Formula & Symmetry & System & Functional & Remark & Result \\
\hline
ordered Mg0.5Zn0.5Te & I-42d, #122 & (110) facet, thickness t = 6.7 Å & HSE06 & - & electron affinity χ 3.25 eV \\
Sc3Ru3Ge2Si & P-62m, #189 & neutral vacancy on the Sc sublattice, simulation box of 27 atoms & r²SCAN & - & mean outward displacement of first-shell atoms from the defect site -0.102 Å; largest host-atom relaxation distance 0.324 Å \\
Hg4Po3Te & Pm-3m, #221 & - & PET-MAD-S 1.6 (machine-learned potential) & - & formation energy from the elements 0.01 eV atom⁻¹ \\
ScZrSnC & P6_3mc, #186 & (11-20) facet, thickness t = 6.7 Å & HSE06 & - & work function φ 3.08 eV \\
fluorite-type PtIn2 & - & Ta substituting for In, on 1 of 16 sublattice sites & optB88-vdW & doubtful: it includes the strain energy of another functional's geometry & substitution energy E_sub 0.75 eV \\
Zr2Nb & P4/nmm, #129 & (100) facet, thickness t = 8.3 Å & HSE06 & - & DOS within ~0.2 eV of E_F 0.937 states/eV per atom \\
GdBiS3 & Cm, #8 & - & MACE-MPA-0 (machine-learned potential) & - & modulus of rigidity (Hill average) 10.70 GPa; Young's modulus (Voigt–Reuss–Hill average) 28.39 GPa; ω_max(Γ) of the simulation cell 303.6 cm^-1; Poisson's ratio (Hill) 0.326; longitudinal sound speed in the polycrystalline material 2.860 km s⁻¹; polycrystalline transverse sound velocity 1.453 km s⁻¹ \\
MgCu2SiSe4 & Pmn21 & Sb substituting for Si, 1 in 4 & r²SCAN+rVV10 & - & calculated widest gap in the density of states around E_F 0.768 eV; calculated highest occupied to lowest unoccupied eigenvalue gap 0.076 eV \\
lutetium trifluoride & Pm-3m, #221 & S substituting for F, on 1 of 24 sublattice sites & DD-RSH-CAM & - & calculated highest occupied to lowest unoccupied eigenvalue gap 6.351 eV; M_tot per cell 1 μB; maximum atom-resolved spin moment 0.545 μB \\
MnCo5Ga4 & P4/mmm, #123 & - & r²SCAN & doubtful & a 2.885 Å; lattice parameter c 14.04 Å; volumetric mass density 8.926 g/cm3; average distance from each atom to its closest neighbor 2.462 Å; separation of the closest pair of atoms 2.448 Å \\
Na4H8InBO8Cl2 & P-4m2 & - & SevenNet-l3i5 (machine-learned potential) & - & bulk modulus B_0 33 GPa \\
Zr4CoAg & P4/mcc, #124 & - & r²SCAN & - & a 6.615 Å; lattice parameter c 5.445 Å; volumetric mass density 7.412 g/cm3; average distance from each atom to its closest neighbor 2.695 Å; separation of the closest pair of atoms 2.689 Å \\
LiPbBr3 & P21/m & - & HSE06 & - & calculated widest gap in the density of states around E_F 3.922 eV; calculated highest occupied to lowest unoccupied eigenvalue gap 3.922 eV \\
FeCu2Al4 & R-3m, #166 & (0001) facet, thickness t = 6.6 Å & PBEsol & - & work function φ 4.42 eV \\
Cu3AsS4 & I-42m, #121 & Au substituting for Cu (site 1 of 2), on 1 of 12 sublattice sites & PBEsol+D3(BJ) & - & DOS within ~0.4 eV of E_F 0.261 states/eV per atom \\
yttrium dicarbide & C2/m, #12 & neutral vacancy on the C sublattice (next to 1 C), 24-atom cell, Y-rich growth conditions & TM & doubtful: it includes the strain energy of another functional's geometry & E_form 0.40 eV \\
Sr3Cu2Ge3 & Cmcm, #63 & (110) facet, thickness t = 7.9 Å & WC & - & work function φ 3.05 eV \\
Nb3Se4 & P6_3/m, #176 & - & HSE06 & - & DOS within ~0.4 eV of E_F 0.306 states/eV per atom \\
K4ZnSb2 & R-3m & (11-20) surface, 8.9 Å film & r²SCAN & - & calculated direct gap E_g,dir 0.738 eV \\
AgCd2AlS4 & I-42m & (100) surface, 5.7 Å film & LDA & - & electron affinity χ 4.81 eV \\
SrRuNiSi2 & I-4m2 & Cu substituting for Ni, 1 in 5 & HSE06 & - & substitution energy E_sub 1.14 eV \\
La2Pd6B & P-3m1 & neutral B interstitial, 27-atom cell, from the pure elements & vdW-DF-cx & doubtful: it includes the strain energy of another functional's geometry & E_form 1.01 eV \\
Mg2ZnCd2O5 & Cm, #8 & - & PBEsol+D3(BJ) & doubtful: it includes the strain energy of another functional's geometry & ΔH_mix relative to Mg2Zn3O5 (Imm2) and Mg2Cd3O5 (Imm2) 2.378 meV/atom \\
Sc2AsTe & R-3m, #166 & - & PBEsol & - & formation energy from the elements -1.37 eV atom⁻¹ \\